Calculated properties

compound	method	remark	through-sheet diffusion barrier from where the atom lands [eV]
pristine monolayer hexagonal BN (h-BN), free-standing, with a single sodium atom on it	r2SCAN+rVV10	not checked against measurements	9.31